{"formula": "Cd2TlNaO4", "sg": "I4/mmm, #139", "xc": "r2SCAN meta-GGA", "number of electrons in occupied 2p states per O atom": 5.2, "mean energy of the filled oxygen 2p states measured from the valence band edge [eV]": -2.12}
{"formula": "calcium zirconate", "sg": "R3c, #161", "xc": "r2SCAN meta-GGA", "number of electrons in occupied 4d states per Zr atom": 1.8, "mean energy of the filled zirconium 4d states measured from the valence band edge [eV]": -2.49, "number of electrons in occupied 2p states per O atom": 5.1, "mean energy of the filled oxygen 2p states measured from the valence band edge [eV]": -1.43}
{"formula": "Ru3MnCu3CaO12", "sg": "R-3, #148", "xc": "r²SCAN+U", "number of electrons in occupied 3d states per Cu atom": 9.2, "Cu 3d-band center vs. E_F (occupied states) [eV]": -4.54, "number of electrons in occupied 3d states per Mn atom": 4.9, "Mn 3d-band center vs. E_F (occupied states) [eV]": -4.16, "number of electrons in occupied 4d states per Ru atom": 5.8, "Ru 4d-band center vs. E_F (occupied states) [eV]": -4.28}
{"formula": "Al8V5", "sg": "Cm, #8", "xc": "r2SCAN meta-GGA", "number of electrons in occupied 3d states per V atom": 4.0, "V 3d-band center vs. E_F (occupied states) [eV]": -1.70, "number of electrons in occupied 3p states per Al atom": 2.2, "Al 3p-band center vs. E_F (occupied states) [eV]": -3.76}